An O atom (bonded to 3 Ga at 1.86 to 2.00 Å) in amorphous form of InGaZnO4 (defect-free, melt-quenched sample 4) was studied in LAK on r2SCAN geometries (remark: such values missed their lab check; a learned potential made the glass), where its quadrupole coupling C_Q of ¹⁷O equals 3.37 MHz. Within HSE06 ΔSCF on r2SCAN+rVV10 geometries, a Hf atom (in C10H18HfNO; bonded to O, N and 5 C, and to O of the surface) of the adsorbed product of the step O-Hf(C5H5)(NMe2)2* + iPrOH → O-Hf(C5H5)(NMe2)(OiPr)* + HNMe2 (earlier: HfCp(NMe2)3 binds at O-H and loses NMe2 as HNMe2) on α-cristobalite SiO2(101) with 4.9 single silanols per nm² (coverage 0.61 per nm²) (remark: not checked against measurements; the product may have lower forms; less sure for a transition metal in a compound) is found to have a core-level Hf 4f7/2 binding-energy shift (relative to Hf bonded to 3 N and 5 C in gaseous HfCp(NMe2)3) of 1.05 eV. the bcc Mo(110) / CsCl-type ScAl(110) junction (listed from the bottom up, matched at 9:4 surface cells, strained by up to 0.4%, each crystal's close-packed rows turned from the last one's by 19°) was studied in PBEsol (remark: the same calculation in r2SCAN missed its lab check; an idealized interface), where its work of adhesion (between the lower Mo and the upper ScAl) equals 3.72 J/m². gaseous BHI2 (10 Pa in 100 Pa N2) was studied in unimolecular rate theory on CCSD(T)//PBE0-D3(BJ) (remark: the same calculation in ωB97M-V missed its lab check on main-group rates), where its log10 of the total one-step unimolecular decomposition rate in s⁻¹ (100 °C) equals -32.5, its log10 of the total one-step unimolecular decomposition rate in s⁻¹ (200 °C) equals -23.2, its log10 of the total one-step unimolecular decomposition rate in s⁻¹ (300 °C) equals -17.2 and its log10 of the total one-step unimolecular decomposition rate in s⁻¹ (400 °C) equals -13.0. the gas-phase dissociative ionization e⁻ + Ga(C5Me5)Me → GaMe⁺ + C5Me5 + 2 e⁻ was studied in r2SCAN-D4//ωB97X-D3(BJ) (remark: not checked against measurements), where its thermochemical threshold energy at 0 K equals 8.87 eV. A surface Co atom (bonded to 9 Co, and to Mo of the adsorbate; level with the adsorbate-free surface's top heavy atom) beside reacted Mo(CO)6 (split into C5MoO5 (on Co) and CO (on Co)) on uncovered (0001) face of cobalt (adsorption density 1.19 nm⁻²) was studied in r2SCAN on r2SCAN+rVV10 geometries (remark: other products may be lower), where its Bader charge of Co (ground state) equals -0.03 e, its Bader charge of Co (with the core hole, counting its charge) equals -0.13 e, its local spin moment of Co (ground state) equals 1.85 μB and its local spin moment of Co (with the core hole) equals 0.49 μB. Within CCSD(T)//ωB97X-D3(BJ), the gas-phase dissociation GeHMeCl2 → GeHMeCl + Cl (remark: not checked against measurements) is found to have a bond dissociation energy at 0 K of 4.21 eV. Within ωB97X-D3(BJ), gaseous CF3Br (name: bromotrifluoromethane) is found to have a zero-point energy of 0.397 eV, a lowest harmonic wavenumber of 306 cm-1 and a highest harmonic wavenumber of 1228 cm-1. gaseous NiF⁺ (triplet, cation of: nickel monofluoride) was studied in ωB97M-V//ωB97X-D3(BJ) (remark: the singlet is spin-contaminated, so the true gap is probably about twice this), where its electronic energy of the singlet relative to the triplet equals 0.58 eV. the chlorine-transfer step Cp2ScCl* + Al(CH3)2Cl* → Cp2Sc* + Al(CH3)2Cl2* on Al3Sc(111) with Al/Sc termination was studied in r2SCAN+rVV10//rev-vdW-DF2 (remark: the same calculation in rev-vdW-DF2 missed its lab check; the path may rise further; only an estimate, as no saddle converged; further bonds break past the saddle), where its activation barrier from the separately adsorbed reactants equals 0.43 eV. Within ωB97M-V//ωB97X-D3(BJ), the gas-phase dissociation InMe(O2CH)⁺ → InMe⁺ + O2CH (remark: not checked against measurements) is found to have a dissociation energy at 0 K of 3.71 eV. Within r2SCAN+rVV10, bis(ethylcyclopentadienyl)ruthenium adsorbed on a full inhibitor layer of bis(dimethylamino)dimethylsilane (bound by SiMe2(NMe2)2 + H* → SiC4H12N* + C2H7N; 2.3 per nm²) on hydroxylated m-ZrO2(-111) slab carrying 4.5 bridging OH per nm² (1.33 nm² supercell) (remark: not checked against measurements; the reference layer relaxed to a lower form) is found to have a molecular adsorption energy (negative if bound) of -0.58 eV. adsorbed AlFI on Al/Ir-terminated IrAl(110) was studied in RPBE//rev-vdW-DF2 (remark: the same calculation in rev-vdW-DF2 missed its lab check; some starts fell apart, so it may be short-lived), where its formation energy (against Al(s), HF(g), HI(g) and H2(g)) equals -3.69 eV. Within RPA@PBEsol//r2SCAN+rVV10, HCl adsorbed on amorphous Al2O3 with 7.2 F per nm² (coverage 0.90 per nm², intact) (remark: not checked against measurements; one small patch, and a learned potential made the glass; the surface is metastable, as it has a lower form; a bond of the surface opens) is found to have an adsorption energy (negative if bound) of -0.46 eV. Within r2SCAN+rVV10, the reaction O-[C3H9Si]* + Hf(OtBu)4 → O-Hf(OtBu)3* + [C3H9Si]OtBu (Hf(OtBu)4 = tetrakis(tert-butoxo)hafnium) at a full inhibitor layer of (dimethylamino)trimethylsilane (bound by SiMe3(NMe2) + H* → SiC3H9* + C2H7N; 2.5 per nm²) on amorphous HfO2 with 6.7 OH per nm² (1.19 nm² cell) (remark: one patch of a glass that a learned potential made) is found to have a Bader charge of the reacting Si atom at the transition state of 2.98 e and a Bader charge of the reacting Hf atom at the transition state of 2.67 e. Within r2SCAN, an In atom (bonded to 6 O; 2.81 Å from the defect) at interstitial H (charge -1; as a hydroxyl; nearest metals In at 2.3 Å, In at 2.7 Å, Zn at 2.8 Å, In at 2.8 Å and Zn at 3.0 Å) in a-InZnO (In:Zn = 1:1) (remark: such values missed their lab check, which had only other elements; a learned potential made the glass; it may ionize in a larger cell; metals trap two of the electrons, and in HSE06 such forms are almost never as stable as charge +1; includes a lasting rearrangement of the glass) is found to have a quadrupole coupling C_Q of ¹¹⁵In of 193 MHz and a field-gradient asymmetry η of 0.32. Within r2SCAN+rVV10, P42/nmc tetragonal Hf0.5Zr0.5O2:(Y,H), Y on 3.12% of cation sites, H on 1.56% of anion sites (zero pressure, one Zr16Hf15YO63H SQS) is found to have an effective coordination number of Y of 7.6, a mean bond length of Y of 2.269 Å, an effective coordination number of Hf of 6.6, a mean bond length of Hf of 2.138 Å, an effective coordination number of Zr of 6.7 and a mean bond length of Zr of 2.155 Å. the gas-phase electron-impact dissociative ionization e + SnCl2I2 → SnClI2⁺ + Cl + 2e was studied in B2GP-PLYP-D3(BJ)//ωB97X-D3(BJ) (remark: not checked against measurements), where its thermochemical threshold energy at 0 K equals 11.29 eV. Within PBEsol on HSE06 geometries, a substitutional Ni atom in Si (elemental silicon) (charge +1, spin 1/2, about C3v symmetry, nucleus: Si with 4 Si at 2.35 to 2.37 Å, 5.99 Å from the atom with the most spin, mean of 3 alike) (remark: sensitive to the k-mesh; the isotropic part lacks core polarization) is found to have an isotropic ²⁹Si hyperfine coupling a of -5.93 MHz and an axial ²⁹Si hyperfine coupling b (A∥ = a + 2b) of -1.62 MHz. Within r2SCAN+rVV10, one Cu atom on a free-standing 1H-MoS2 sheet missing one complete MoS_6 trigonal prism (remark: this method missed its lab check; the empty opening is metastable) is found to have a binding energy (at its deepest site, against the free atom, positive if bound) of 5.05 eV, an energy relative to bulk Cu (at its deepest site) of -0.92 eV and an energy relative to an adatom on the pristine sheet (at its deepest site) of -3.27 eV. the gas-phase ligand exchange MoOCl4 + Al(C2H5)3 → MoO(C2H5)Cl3 + Al(C2H5)2Cl was studied in PW6B95-D3(BJ)//ωB97X-D3(BJ) (remark: not checked against measurements), where its reaction enthalpy at 298 K equals -105.0 kJ/mol. Within DD-RSH-CAM, a Si dopant on a S site in 2H-tungsten disulphide (remark: may be too deep) is found to have a zero phonon line (hole capture at charge -2) of 1.22 eV, a relaxation energy (hole capture at charge -2) of 0.13 eV, a mean phonon energy (hole capture at charge -2) of 39 meV, a lower bound on the Huang Rhys factor (hole capture at charge -2) of 3.4, a classical barrier to nonradiative capture (hole capture at charge -2) of 2.25 eV and an emission peak if radiative (hole capture at charge -2) of 1.09 eV. the dissociative (e,2e) ionization of gas-phase WCl5(OH2) to H2O⁺ and neutral WCl5 was studied in PBE0-D3(BJ)//ωB97X-D3(BJ) (remark: not checked against measurements), where its thermochemical threshold energy at 0 K equals 13.00 eV. the gas-phase reaction AlEt3(NMe3) → AlEt3 + NMe3 was studied in a collision-limit estimate on r2SCAN-D4//PBE0-D3(BJ) (remark: not checked against measurements), where its log10 of an upper bound on the high-pressure rate constant in s⁻¹ (200 °C) equals 6.9, its log10 of an upper bound on the high-pressure rate constant in s⁻¹ (300 °C) equals 9.0 and its log10 of an upper bound on the high-pressure rate constant in s⁻¹ (400 °C) equals 10.5.